{"formula": "chlorine incorporated in place of oxygen in the amorphous Ga2O3 network", "case": "charge +1, as a chloride ion, with Cl bonded to Ga at 2.35 Å, Ga at 2.47 Å", "xc": "r²SCAN", "remark": "a learned potential made the glass", "highest harmonic LVM wavenumber of the defect in a rigid host [cm^-1]": 264, "net Bader charge of that chlorine atom [e]": -0.66}
{"formula": "single Cl-for-O substitution in an amorphous InGaZnO4 model obtained by cooling at 270 K ps⁻¹", "case": "charge +1, as a chloride ion, with Cl bonded to Zn at 2.41 Å, In at 2.50 Å, Zn at 2.60 Å", "xc": "r²SCAN", "remark": "a learned potential made the glass", "highest harmonic LVM wavenumber of the defect in a rigid host [cm^-1]": 279, "net Bader charge of that chlorine atom [e]": -0.61}
{"formula": "interstitial O in amorphous In-Ga oxide (In:Ga = 3:1)", "case": "charge -2, as an oxide ion, with O bonded to Ga at 1.82 Å, In at 2.13 Å, In at 2.19 Å, In at 2.37 Å", "xc": "r²SCAN", "remark": "a learned potential made the glass", "highest harmonic LVM wavenumber of the defect in a rigid host [cm^-1]": 680, "net Bader charge of that oxygen atom [e]": -1.30}
{"formula": "O-site F dopant in amorphous InGaZnO (In/Ga/Zn = 2/1/2)", "case": "charge +1 cell, F ion (fluoride) at 1.83 Å and 2.21 Å from Ga and 2.28 Å from In", "xc": "r²SCAN", "remark": "a learned potential made the glass", "highest harmonic LVM wavenumber of the defect in a rigid host [cm^-1]": 527, "net Bader charge of that fluorine atom [e]": -0.79}
{"formula": "interstitial O in amorphous In-Zn oxide (In:Zn = 5:1)", "case": "charge -2, as an oxide ion, with O bonded to In at 2.09 Å, In at 2.11 Å, In at 2.19 Å, In at 2.33 Å", "xc": "r²SCAN", "remark": "a learned potential made the glass", "highest harmonic LVM wavenumber of the defect in a rigid host [cm^-1]": 584, "net Bader charge of that oxygen atom [e]": -1.30}
{"formula": "Cl_i defect in amorphous Ga-Zn oxide, cation ratio Ga:Zn = 1:1", "case": "charge -1, as a chloride ion, with Cl bonded to Zn at 2.39 Å, Zn at 2.41 Å", "xc": "r²SCAN", "remark": "a learned potential made the glass", "highest harmonic LVM wavenumber of the defect in a rigid host [cm^-1]": 255, "net Bader charge of that chlorine atom [e]": -0.70}
{"formula": "F_i defect in amorphous In-Ga oxide, cation ratio In:Ga = 1:5", "case": "net charge -1, twofold-coordinated fluoride, Ga–F = 1.83 Å, In–F = 2.15 Å", "xc": "r²SCAN", "remark": "a learned potential made the glass", "highest harmonic LVM wavenumber of the defect in a rigid host [cm^-1]": 506, "net Bader charge of that fluorine atom [e]": -0.77}